Simulation summary

compound & functional & C-H distance in the transition state (breaking bond) [Å] & magnitude of the transition state's imaginary frequency (rigid slab) [cm-1] & net Bader charge on the adsorbate in the transition state [e] & zero-point correction to the forward barrier [eV] \\
\hline
the reaction CH3C(CH2)OH* → CH3C(CH)OH* + H* on Ir(100) & rev-vdW-DF2 & 1.52 & 793 & -0.20 & -0.13 \\